Simulation summary

## GeScSbSe4, 2D form, bilayer, 0° twist, Se atop Sc
PBE+D3(BJ) results
remark: doubtful
electron affinity: 4.8 eV